Crystal & Symmetry & Case & Functional & Remark & Result \\
\hline
Pt9Cu2In & P4/mmm & neutral Pt vacancy (site 1 of 4), 24-atom cell, from the pure elements & vdW-DF3-opt1 & doubtful: it includes the strain energy of another functional's geometry & formation energy 0.99 eV \\
Hg4Po3Te & Pm-3m & - & SCAN & doubtful: it includes the strain energy of another functional's geometry & ΔHf 0.01 eV/atom \\